crystal	space group	system	functional	remark	result
a free-standing (011) film of 8 cation layers cut from monoclinic (P21/c) HfO2	-	with 5 H2O taken up on each face per 37 Å² cell	r2SCAN+rVV10	not checked against measurements; some molecules are loosely bound and turn easily; sensitive to the arrangement of H	ionization potential change ΔI compared with the bare slab (bulk valence band top to vacuum level, both faces averaged) -0.58 eV
amorphous 1:4:1 indium-gallium-zinc oxide	-	O atom (neighbours Ga at 1.87 Å (which has 5 O), Ga at 1.92 Å (5 O), In at 2.10 Å (5 O)), defect-free, quenched sample 8, 1 eV broadening, energy scale calibrated to ZnO's measured peak	r2SCAN with a full core hole	not checked against measurements; a learned potential made the glass	peak absorption cross section at the oxygen K edge (1st peak out of 2) 1.12 Mb; O K-edge absorption cross section at the 2nd of 2 peaks 1.00 Mb
alpha-GaN	-	In-vacancy pair (In_Ga–Vac_Ga), charge -1, spin 1, about Cs symmetry, nucleus: Ga with 4 N at 1.92 to 1.95 Å, 1.93 Å from the atom with the most spin, mean of 2 alike	r2SCAN on HSE06 geometries	the sign means little, as η is near 1	⁶⁹Ga quadrupolar coupling constant C_Q -9.34 MHz
the reaction Ir(cyclo[C(CH2CH2)CHCHCHCH])* → Ir* + cyclo[C(CH2CH2)CHCHCHCH]* on Ir(100)	-	-	optB88-vdW//rev-vdW-DF2	the same calculation in rev-vdW-DF2 missed its lab check; an adsorbate's ring lies on the surface, and has nearly left its metal; the surface itself rearranges; the barrier may be far too high, as the path may not begin at the reactant's lowest pose; only an estimate, as no saddle converged	transition-state energy relative to the adsorbed reactant 0.59 eV
reactant complex of the gas-phase protolysis Al(CH3CH(CH3)O)(CH3)2 + PH3 → Al(CH3CH(CH3)O)(CH3)(PH2) + CH4	-	singlet	ωB97M-V//ωB97X-D3(BJ)	not checked against measurements	ΔH(298 K) relative to separated reactants -32.7 kJ mol⁻¹
amorphous 5:1:6 indium-gallium-zinc oxide	-	O atom (bonded to 1 In and 3 Zn; 2.91 Å from the defect) at an O vacancy with one H 2.7 Å away (charge -1; as H on metal; the missing O was bonded to 1 In and 3 Zn; the metals nearest to the vacant site are Zn at 1.6 Å, Zn at 1.8 Å, In at 2.0 Å, Zn at 2.2 Å and Zn at 3.1 Å)	r²SCAN	not checked against measurements; a learned potential made the glass; it may ionize in a larger cell; metals trap two of the electrons, and in HSE06 such forms are almost never as stable as charge +1; without the cell's charged background, about 0.2 eV higher per unit of positive charge; with the core hole its sign may differ	O 1s binding energy shift without final-state effects, relative to the O average in the defect-free film 0.49 eV; initial-state chemical shift of the O 1s XPS binding energy from the same atom's defect-free value 0.18 eV
Zn4SeS3	P-43m, cubic	La-on-Zn substitution (La_Zn), an ordered alloy	r²SCAN	-	d_min(La–S), q = +1 2.70 Å; magnitude of the La displacement from its lattice site for defect charge +1 0.47 Å
Rh	Fm-3m	(3 3 -1) surface, unreconstructed, vicinal to (110)	r2SCAN+rVV10 on rescaled PBEsol geometries	not checked against measurements; run without spin, though a magnetic state lies lower	γ_surf 2.94 J m⁻²
Ta	Im-3m, cubic	substitutional Ag on the Ta site at the 1/2⟨111⟩ edge dislocation, Burgers vector 1/2⟨111⟩, line along ⟨112⟩, glide plane (110), one defect per 8.0 Å of line	RPBE on PBEsol geometries	the same calculation in r2SCAN missed its lab check	binding energy to the dislocation (positive = attractive) 0.15 eV
hydroxylated ZnO(0001) (wurtzite) with 5.6 μ-OH per nm²	-	reaction O-H* + BCl3 → O-BCl2* + HCl (first ligand exchange), 1.08 nm² cell	r2SCAN+rVV10	this method missed its lab check on barriers; a barrierless path may exist; a higher saddle may lie on the way; other bonds change too; the polar slab has an unscreened field; the saddle may be that of another motion	E_act, referenced to an intermediate 1.66 eV; transition state energy E_TS referenced to the non-interacting reactants -1.99 eV; reverse energy barrier starting from an intermediate 1.35 eV; effective barrier with desorption included (largest climb from any state to a later one along the reaction path) 2.19 eV
(10-15)[1-210] STGB in hcp Ti	-	-	LDA + Landauer transport	the same calculation in r2SCAN missed its lab check; its magnetic state is unsure	ASR (area-specific resistance) 1.86 fΩ m²; ⟨R⟩, average electron reflection probability 57.0 %; area-normalised Landauer conductance, G/A 0.3064 ×10¹⁵ S/m²
isolated Si adatom on W(100)	-	-	transition-state theory on RPBE with r2SCAN+rVV10's prefactor	the same calculation in r2SCAN+rVV10 missed its lab check on barriers	hop frequency per pathway in the second easiest direction at 25 °C 3.1e-21 s⁻¹; hop frequency per pathway in the second easiest direction at 100 °C 1.6e-14 s⁻¹; hop frequency per pathway in the second easiest direction at 250 °C 7.5e-07 s⁻¹; hop frequency per pathway in the second easiest direction at 400 °C 0.013 s⁻¹
BCl3 adsorbed on AlN(10-10), with one OH on each top Al and one H on each top N	-	coverage 1.08 per nm², intact	r2SCAN+rVV10	the surface is metastable, as it has a lower form; a bond of the surface opens	net charge of the adsorbed species by Bader partitioning 0.00 e; vacuum-level change caused by the adsorbate 1.28 eV
InP	F-43m	O on P's site at the P core of the perfect 60° dislocation, Burgers vector 1/2⟨110⟩, line along ⟨110⟩, glide plane (111), core structure: glide set, with a 5/7 ring and a single period, one defect per 16.7 Å of line	HSE06 on r2SCAN geometries	the same calculation in r2SCAN missed its lab check in Si; includes the potential of a charged line, which depends on the cell	E_b to the dislocation (E_b > 0 attractive), E_F − E_VBM = 0.81 eV 1.90 eV; E_b to the dislocation (E_b > 0 attractive), E_F − E_VBM = 1.2 eV 1.84 eV
NiSi	Pnma	free-standing 3 nm thick (010) film, 18 atomic layers, with 3.5 H atoms/nm² adsorbed in an ordered layer on the top face	r²SCAN	this method missed its lab check on elements' work functions	work function Φ averaged over both faces 4.81 eV
Ta-doped 2H-MoTe2 (P63/mmc) with 2% of Mo sites substituted (2.6×10²⁰ cm⁻³)	-	bulk layered crystal, periodic array of neutral dopants, at the undoped r2SCAN+rVV10 lattice, no spin-orbit coupling	r2SCAN on r2SCAN+rVV10 geometries	not checked against measurements	doped-to-undoped band velocity ratio at the Fermi surface, corrected for supercell band folding 0.94; unfolded spectral weight at the Fermi level 79 %; site-projected band weight on Ta (Fermi surface) 3.6 %; wavefunction weight of the undoped band on the replaced atom at k_F 1.4 %
reaction AlH(CH3)2(g) → 1/4 Al4C3(s) + H2(g) + 5/4 CH4(g)	-	-	rev-vdW-DF2	this method missed its lab check, putting depositions too far uphill	reaction energy without zero-point or thermal corrections -1.36 eV; Δ_rG at 200 °C, p_i = 1 bar for every gas -1.75 eV; Δ_rG at 300 °C, p_i = 1 bar for every gas -1.82 eV; Δ_rG at 400 °C, p_i = 1 bar for every gas -1.89 eV
HBr on the bare 4H-SiC(11-20) surface	-	coverage 0.93 per nm², reacted: split into Br (on Si) and H (on C), 1 Br-H bond opened	rev-vdW-DF2//r2SCAN+rVV10	the same calculation in r2SCAN+rVV10 missed its lab check; other products may be lower	reactive adsorption energy E_ads vs. gas-phase adsorbate (more negative = stronger binding) -3.14 eV
Al3Nb	I4/mmm, tetragonal	Bi-on-Nb substitution (Bi_Nb)	r²SCAN	-	q_Bader(Bi) -0.71 e; Bi site moment, m(Bi) 0 μB; defect relaxation volume 18.4 Å^3; minimum Bi-Al distance 2.82 Å
initially bare rutile TiO2(110), after replacing 5.2 O per nm² by S	-	reaction O(surface) + 1/2 S2(g) → S(surface) + 1/2 O2(g), 1.15 nm² cell	r2SCAN+rVV10	not checked against measurements; sensitive to the slab's thickness	average ΔE of reaction over the coverage range from zero to the present coverage 2.32 eV
otherwise H-saturated Si(111)	-	reaction Si3H8(g) → SiH(SiH3)2* + H* (dissociative adsorption) at two neighbouring top atoms (bare Si and bare Si), 1.15 nm² cell	HSE06-D3(BJ)//r2SCAN+rVV10	r2SCAN+rVV10 missed its lab check on barriers; a lower path may exist	barrier height referenced to the adsorbed state 0.14 eV; relative energy of the transition state (zero = separated reactants) -0.49 eV; activation energy of the reverse reaction 2.48 eV; overall reaction barrier, maximum energy rise from any state to a subsequent state 0.14 eV
ZrHfO4	Pc, monoclinic	La-Y pair (La_Hf–Y_Zr), polar orthorhombic phase, Hf and Zr in alternate (001) planes, charge 0	r²SCAN	such values missed their lab check	O 1s BE(defective) − BE(pristine), initial state only, single atom, higher-valued of 2 kinds of site at 4.0 Å from the defect centre -0.10 eV; initial-state O 1s core-level shift ΔE_B with respect to the perfect crystal for the atom at 4.1 Å from the defect centre -0.18 eV; initial-state O 1s core-level shift ΔE_B with respect to the perfect crystal for the atom at 4.6 Å from the defect centre 2.73 eV; initial-state O 1s core-level shift ΔE_B with respect to the perfect crystal for the atom at 6.9 Å from the defect centre 0.27 eV
BiSbTe3	P2/m, monoclinic	vanadium-on-Bi substitution, an ordered alloy	r2SCAN+rVV10	-	d_min(V–Te), q = 0 2.81 Å; magnitude of the V displacement from its lattice site for defect charge 0 0.22 Å; d_min(V–Te), q = -1 2.84 Å; magnitude of the V displacement from its lattice site for defect charge -1 0.23 Å
indium zinc oxide (amorphous, 5 In per 1 Zn)	-	O atom (bonded to 4 In; 3.62 Å from the defect) at interstitial H (charge -1; as a hydroxyl; nearest metals Zn at 2.6 Å, In at 2.6 Å, In at 2.7 Å, In at 2.8 Å and In at 2.8 Å)	LAK on r2SCAN geometries	such values missed their lab check; a learned potential made the glass; it may ionize in a larger cell; metals trap two of the electrons, and in HSE06 such forms are almost never as stable as charge +1; includes a lasting rearrangement of the glass	¹⁷O C_Q 1.92 MHz
Mg-segregated Ru(0001)/α-quartz SiO2(0001) coincidence interface, O-terminated	-	most stable site, one solute atom per 0.82 nm², matched at 13:4 surface cells, rotated by 13.9°, SiO2 strained by -0.9% and -0.9%	r²SCAN	an idealized interface, with no sites tried inside the SiO2; a lower, rearranged form isn't counted	d_min(Mg-O) at the Mg solute 1.93 Å; Bader partial charge of the Mg impurity atom 1.74 e; Mg solute Voronoi volume 13.9 Å^3
gaseous V(N(CH3)2)3(NH2NH)	-	-	ωB97M-V//ωB97X-D3(BJ)	-	ground-state spin degeneracy 2S+1 2
H-terminated diamond(111), with one H on each top C atom	-	ordered monolayer of the alkyne C14H26 (C-H* + R-C≡CH → C-CH=CHR*, R = dodecyl)	optB88-vdW on rev-vdW-DF2 geometries	this kind of calculation missed its lab check	grafting density giving the lowest per-molecule energy (of 3.65, 4.56 and 5.21) 4.56 molecules/nm²
the reaction Hf(NH3)CpCl* → Hf(NH3)(Cp)* + Cl* on Hf/N-terminated HfN(100)	-	-	rev-vdW-DF2	-	d(Hf–Cl) at the transition state for the bond being cleaved 3.53 Å; magnitude of the imaginary vibrational wavenumber at the saddle point, slab kept rigid 66 1/cm; net charge on the adsorbate at the saddle point (Bader partitioning) -0.31 e; ΔZPE‡ (forward) -0.01 eV
F diffusion along the coincidence interface of Rh(111) with O-terminated α-quartz SiO2(0001)	-	matched at 13:4 surface cells, rotated by 13.9°, SiO2 strained by -1.5% and -1.5%	r²SCAN	this method missed its lab check; an idealized interface; a lower state lies just beyond the searched zone	relative energy of substitutional F, referenced to the most stable F state there 0.00 eV
heavily doped GaAs (F-43m) with 1.56% substitution of As by Sb ([Sb] = 3.4×10²⁰ cm⁻³)	-	periodic array of neutral dopants, at the undoped r2SCAN lattice, no spin-orbit coupling	r²SCAN	not checked against measurements	doping-induced valence band edge shift (aligned at the host cores) 0.023 eV; remaining spectral weight at the top of the valence band 99 %; Sb contribution to the valence band maximum 3.4 %; ΔE_CBM (doped minus undoped, host cores aligned) 0.019 eV; fraction of spectral weight preserved at the conduction band edge 98 %; Sb contribution to the conduction band minimum 0.4 %
vapor-phase oxidative addition (OA) step Ni(PF3)3 + CH4 → NiH(CH3)(PF3)3	-	-	ωB97X-D3(BJ)	a species has a lower, rearranged form	C–H distance in the product (broken bond) 3.48 Å; Mayer bond index for the cleaved C-H bond in the product 0.08; Ni-C distance in the product (new bond) 1.99 Å; MBO(Ni–C) for the new bond in the product 0.80; Ni-H distance in the product (new bond) 1.48 Å; MBO(Ni–H) for the new bond in the product 0.67
reaction AlH3(N(CH3)3)* → AlH2(N(CH3)3)* + H* on Al-terminated Al3Ta(110) precovered with 17.9 Ta per nm²	-	1.4 nm² cell	rev-vdW-DF2	this method missed its lab check on clean surfaces' barriers; no saddle, as the path falls straight to the products	apparent barrier along the proposed path, referenced to the gas-phase reactant -4.06 eV